Computed values

Task: estimate the r²SCAN result for intergranular diffusion of Cr along the Σ9 (221)[1-10] symmetric tilt boundary in fcc Au (remark: this method missed its lab check; may depend on the cell's width).
Answer: migration barrier of the Cr interstitial or interstitialcy (along [1-10]) 0.56 eV and migration barrier of the Cr interstitial or interstitialcy (along [11-4]) 0.59 eV